With optB88-vdW//r2SCAN+rVV10, we obtain for the reaction [C4H9S]* + MoCl5 → Cl* + [C4H9S]MoCl4 at a full inhibitor layer of butanethiol (bound by BuSH → C4H9S* + H*; 5.1 per nm²) on bare C54-TiSi2(001) (1.57 nm² cell) (remark: not checked against measurements; other bonds change too; the slab has a lower form) a reaction energy (from the separated reactants to the adsorbed products) of -1.77 eV and a reaction energy (from the separated reactants to the separated products) of 0.05 eV. Calculations on the reaction SnH4(g) + H* → SnH3* + H2(g) (exchange with a surface group; the two bonds swap partners) at a surface Ge atom on H/Ge(111) (1.25 nm² simulation cell) with HSE06-D3(BJ)//r2SCAN+rVV10 with a CCSD(T) cluster correction (remark: not checked against measurements; other bonds change too; the product isn't quite the equation's) yield a reaction energy (from the separated reactants to the separated products) of 0.23 eV, a reaction energy (from the separated reactants to the adsorbed products, before desorption) of 0.19 eV and a desorption energy of the gaseous product of 0.05 eV. Calculations on Al(CH3)2Cl2* dissociation to Al(CH3)2Cl* + Cl* on the (110) face of the γ phase of TiAl, Al-terminated with r2SCAN+rVV10//rev-vdW-DF2 (remark: this method puts whole depositions too far uphill; the slab's lower magnetic state isn't used) yield a reaction energy (each species adsorbed separately) of -0.11 eV. With HSE06-D3(BJ)//r2SCAN+rVV10, we obtain for the reaction N-H* + HfCpCl3 → N-Hf(C5H5)Cl2* + HCl (HfCpCl3 = trichloro(cyclopentadienyl)hafnium) at a full inhibitor layer of acetylacetone (enol) (bound by Hacac + NH2* → C5H7O2* + NH3; 3.4 per nm²), less one molecule per cell, on a-Si3N4 slab terminated by NH2 (4.3 nm⁻²) and NH (4.3 nm⁻²) (1.16 nm² periodic slab model) (remark: not checked against measurements; its edge-sharing tetrahedra may be unusually reactive; one patch of a glass that a learned potential made; the separated products may be too high; the slab has a lower form) a reaction energy (from the separated reactants to the separated products) of 1.28 eV.